First-principles data

| compound | system | functional | remark | segregation energy from a substitutional site in bulk Mo (negative if bound) [eV] |
|---|---|---|---|---|
| Hf at the bcc-Mo Σ17 (530)[001] symmetric tilt grain boundary | solute swapped for a Mo atom 1.9 Å from the plane of the boundary, one per 0.87 nm² of boundary area | DFT (r2SCAN) | this method missed its lab check | -0.29 |